Within LDA, cubic SrTiO3 (Pm-3m) (+3% biaxial strain in the (001) plane) is found to have a lowest q = 0 optical phonon frequency ν_opt (minus sign if imaginary) of -201.0 cm^-1.
anti-ReO3 Cu3N (uniaxial strain ∥ [001]: -2.4%) was studied in AM05, where its lowest q = 0 optical phonon frequency ν_opt (minus sign if imaginary) equals 59.25 cm^-1.
LiAlTe2 (R3m) was studied in rev-vdW-DF2, where its lowest q = 0 optical phonon frequency ν_opt (minus sign if imaginary) equals 39.55 cm^-1.
Within PBEsol, TlBiSe2 (No. 166) is found to have a lowest q = 0 optical phonon frequency ν_opt (minus sign if imaginary) of 46.25 cm^-1.